{"formula": "tetragonal zirconium copper phosphide (Zr4CuP)", "sg": "P4/mcc", "case": "substitutional sulfur impurity at the phosphorus site (S_{P}), sublattice concentration 1/4", "xc": "HSE06", "substitution energy E_sub [eV]": 0.07}
{"formula": "monoclinic CaY2Au2CuIn3", "sg": "Cm", "case": "substitutional lithium impurity at the gold site (Li_{Au}), sublattice concentration 1/6", "xc": "LDA", "remark": "doubtful: it includes the strain energy of another functional's geometry", "substitution energy E_sub [eV]": 1.56}
{"formula": "NiIn5", "sg": "I4/mcm", "case": "Pb substituting for In (10-fold site), 1 in 20", "xc": "HSE06", "remark": "doubtful: it includes the strain energy of another functional's geometry", "substitution energy E_sub [eV]": 0.52}
{"formula": "MoIrSi", "sg": "Pnma", "case": "Al substituting for Si, 1 in 8", "xc": "PBEsol", "substitution energy E_sub [eV]": 1.03}
{"formula": "trigonal Rh2Pd intermetallic", "sg": "P-3m1", "case": "substitutional zinc impurity at the palladium site (Zn_{Pd}), sublattice concentration 1/9", "xc": "PBEsol", "substitution energy E_sub [eV]": -1.07}
{"formula": "tetragonal Nb2Pd9In intermetallic", "sg": "P4/mmm", "case": "substitutional platinum impurity at the palladium site (Pt_{Pd}) (site 4 of 4), sublattice concentration 1/18", "xc": "r2SCAN", "substitution energy E_sub [eV]": -0.30}
{"formula": "monoclinic Cs2PdBi2 intermetallic", "sg": "C2/c", "case": "substitutional barium impurity at the cesium site (Ba_{Cs}) (18-fold site), sublattice concentration 1/12", "xc": "MACE-MPA-0 (machine-learned potential)", "remark": "doubtful", "substitution energy E_sub [eV]": -0.37}
{"formula": "monoclinic Ba2WO3F4", "sg": "Cc", "case": "substitutional hydrogen impurity at the oxygen site (H_{O}) (site 2 of 3), sublattice concentration 1/12", "xc": "WC", "remark": "doubtful: it includes the strain energy of another functional's geometry", "substitution energy E_sub [eV]": 4.16}